wurtzite aluminum nitride (P6₃mc), beryllium substitutional on aluminum neighboring an aluminum vacancy defect (Be_Al–Vac_Al), net spin 0 μB at charge 0 and 1 μB at charge -1; DD-r2SCAN (remark: the spin is unsure; may be a broken-symmetry spin state); E(0/−) - E_VBM: 2.13 eV; E_CBM - E(0/−): 4.52 eV
unfunctionalized Cu₂O(111), ordered monolayer of the sulfonic acid C6H6O3S (R-SO3H → RSO3* + H*, R = phenyl, H* on a surface anion), 4.84 molecules per nm², 3 per cell; rev-vdW-DF2 (remark: a non-stoichiometric surface may be more stable; not every molecule is bonded to the surface; protons moved, so the layer isn't quite the equation's product; includes a rearrangement of the surface); mean molecule–substrate bond count: 0.67 per molecule; average adsorbate–substrate bond length d(O–Cu): 1.89 Å
wurtzite-type Al₀.₇₅Sc₀.₂₅N with calcium substituted on 2.08% and zirconium on 2.08% of the cation sites, stress-free, one quasi-random Al34Sc12ZrCaN48 cell, uniform polarization reversal through the layered hexagonal structure; HSE06 on r2SCAN+rVV10 geometries; computed band-gap energy (at the transition state): 3.1 eV
cubic BAs (F-43m), interstitial H, charge -1, no free-carrier scattering, 1e20 defects/cm³; HSE06 (partly with r2SCAN force constants) + T-matrix and Boltzmann transport (remark: the same calculation in r2SCAN missed its lab check on dopants that give free carriers; from a small supercell, whose images affect the defect strongly); kL (T = 300 K, boundary scattering length 20 nm): 20.6 W/m·K; kL (T = 300 K, boundary scattering length 100 nm): 59.6 W/m·K; kL (T = 300 K, boundary scattering length 1000 nm): 124 W/m·K
dissociation of adsorbed AlHI₂ into adsorbed AlHI and I on Mo(110); harmonic transition-state theory on RPBE//rev-vdW-DF2 (remark: an adsorbate has partly split); log10 of the reverse rate constant in s⁻¹ at 300 °C, per site at unit coverages: 9.8
wurtzite AlN with 33.3% Gd on the cation sublattice, (0001) film at -3% biaxial strain, one quasi-random Al32Gd16N48 cell; GGA-PBEsol (remark: not checked against measurements); static dielectric tensor component ε11 = ε22 at constant strain (3 ∥ c): 11.67; εzz (static, z ∥ c) at constant strain: 13.14
wurtzite gallium nitride, lead substitutional on gallium (Pb_Ga), net spin 1 μB at charge 0 and 0 μB at charge -1; HSE (remark: such energies were too low in their lab check); E_abs for electron photoemission to the conduction band from q = -1 (vertical): 0.80 eV; vertical transition energy for radiative hole capture, initial charge state -1: 2.41 eV
Mo2CoB2 (Immm), averaged over orientations, single crystal with fully diffuse surfaces; r2SCAN + spin-orbit coupling + a Boltzmann size-effect model (remark: not checked against measurements; its bulk resistivity comes from a calculation that missed its lab check); electrical resistivity as a 5 nm thin film at 295 K: 32.5 μΩ·cm; electrical resistivity as a 10 nm thin film at 295 K: 26.9 μΩ·cm; electrical resistivity as a 20 nm thin film at 295 K: 24.1 μΩ·cm; electrical resistivity as a 50 nm thin film at 295 K: 22.5 μΩ·cm